Computed values

v2-sregTM gives La₂Pd₃AgP₄ (P4̄m2) a density of states within about 0.4 eV of the Fermi level of 0.332 states/eV per atom.
DSH predicts that Pd at the Si position (PdSi) in sinoite (disilicon dinitride oxide) (site fraction 1/24) (remark: doubtful) has a calculated widest gap near the Fermi level of 3.413 eV.
DFT-LDA predicts that GaAlSe₃ (Cmc2₁) has a calculated smallest direct gap of 1.750 eV.
HISS predicts that the (0001) surface of Au2Ga2Sn (P63/mmc) (12.8 Å film) has a work function of 4.18 eV.
HISS predicts that Ge substituting for C (site 4 of 4) in TiSi6C7 (Imm2) (14.3% Ge) has a calculated widest gap near the Fermi level of 0.516 eV and a calculated gap between filled and empty levels of 0.516 eV.
r2SCAN meta-GGA predicts that MgHg2Se3 (Cm) has an energy of formation of -0.65 eV per atom.
r²SCAN-L predicts that Zr₃Co₂PtAl₃ (P6̄2m) (remark: doubtful: it includes the strain energy of another functional's geometry) has an energy of formation of -0.70 eV per atom.
HSE06 hybrid DFT gives VRuCoSi₃ (R3m) a density of states within about 0.4 eV of the Fermi level of 0.355 states/eV per atom.
r2SCAN meta-GGA gives Ag at the Hg position (AgHg) (site 2 of 2) in ordered Hg₀.₆Zn₀.₄Te (C2) (site fraction 1/9) a substitution energy of 0.59 eV.
DFT (PBEsol) predicts that a neutral missing Ti atom (VTi) (site 3 of 3) in Mg₂HfTi₃O₁₀ (Cm) (48-atom supercell, elemental reference states) has a defect formation energy of 14.09 eV.
M06-SX gives SnSiGeSe₆ (C2) a calculated band gap of 2.51 eV.
DFT (PBEsol) gives Rh substituting for Ta in Ta2O5 (Cmmm) (1 in 12) a net spin moment of the cell of 2 μB and a largest spin moment on one atom of 0.666 μB.
DFT-LDA predicts that a (100) film of Rb2NiSb2 (about 7 Å thick (on the ordered crystal's own axes), with As for the outermost Sb) has an electron affinity of 1.47 eV.
SCAN+rVV10 gives As substituting for O (site 3 of 3) in BaHfP2O8 (C2/m) (1 in 32) a net spin moment of the cell of 1.001 μB and a largest spin moment on one atom of 0.373 μB.
DFT (PBEsol) predicts that the (10-11) surface of Co5Te6 (R-3) (5.4 Å film) has a work function of 4.51 eV.
HSE06 hybrid DFT predicts that a neutral Ca vacancy in Ca2Pd9Bi (P4/mmm) (24-atom cell) has a density of states within about 0.4 eV of the Fermi level of 0.498 states/eV per atom.